First-principles data

Within HSE06, the (110) face of double perovskite Ba₂CdTeO₆ (5.9 Å thick layer) is found to have an average nearest-neighbor distance ⟨dNN⟩ of 2.099 Å, a vertical distance between the film's topmost and bottommost nuclei of 5.135 Å and a minimum interatomic distance of 1.850 Å.
A neutral missing Se atom (v_{Se}) (site 3 of 6) in HgZn₅Se₆ [P1] (supercell size: 24 atoms) was studied in PBEsol+D3, where its calculated width of the largest electronic gap close to EF equals 1.025 eV and its calculated E_LUMO − E_HOMO equals 1.025 eV.
Within PBEsol, an As-on-C substitution (As_{C}) (site 2 of 7) in Sn₂Si₆C₇Ge [Cm] (site fraction 1/14) (remark: doubtful: the cell isn't fully relaxed) is found to have an electronic DOS in a window of about ±0.4 eV centered on the Fermi energy of 0.131 states/eV per atom.
A vanadium-on-Al substitution in FeSi-type PtAl (site fraction 1/32) was studied in r2SCAN, where its electronic DOS in a window of about ±0.4 eV centered on the Fermi energy equals 0.179 states/eV per atom.
Within PBEsol, the (100) surface of Dy2Pd2Cd [P4/mbm] (3.8 Å film) is found to have a magnetization M of 1.87 μ_B/atom.
A neutral Nb-on-Al antisite defect (Nb_{Al}) in AlNbO₄ [P2/c] (supercell size: 48 atoms) was studied in SCAN, where its calculated width of the largest electronic gap close to EF equals 3.115 eV and its calculated E_LUMO − E_HOMO equals 0.445 eV.
The (110) face of Hf₂NbCN₂ [I4mm] (4.5 Å thick layer) was studied in r2SCAN, where its specific surface energy equals 1.66 J/m2.
Within PBEsol, the (001) surface of MoGe2O6 [C2/c] (5.3 Å film) is found to have a specific surface energy of 0.24 J/m2.
SnSe [P2₁/m] was studied in r2SCAN+rVV10, where its CBM effective mass equals 0.19 mₑ.
The (100) face of Ta₄CS₅ [C2/m] (14.6 Å thick layer) was studied in MS1, where its electronic DOS in a window of about ±0.2 eV centered on the Fermi energy equals 0.239 states/eV per atom.
The (100) surface of Li3NbO4 [I4/mmm] (8.2 Å film) was studied in PBEsol, where its specific surface energy equals 0.44 J/m2.
Within SOGGA, a P-on-Te substitution (P_{Te}) (site 2 of 3) in monoclinic TaTe₂ [C2/m] (site fraction 1/18) (remark: doubtful: it includes the strain energy of another functional's geometry) is found to have a ΔE_sub of 0.37 eV.
A neutral Cu interstitial in HgNO3I [Pnma] (48-atom cell) was studied in r2SCAN+D3(BJ), where its maximum host-atom displacement Δr_max equals 0.762 Å.
Pt₅Al [C2/m] was studied in SevenNet-l3i5 (machine-learned potential), where its E_form equals -0.43 eV atom⁻¹.
Within PBEsol, a Mg-on-Ag substitution (Mg_{Ag}) in CaAu₁₀Ag₂ [P1̄] (site fraction 1/4) is found to have an electronic DOS in a window of about ±0.4 eV centered on the Fermi energy of 0.272 states/eV per atom.
The (110) face of Na₂Tl₃Br₅ [C2/m] (8.4 Å thick layer) was studied in r2SCAN, where its specific surface energy equals 0.25 J/m2.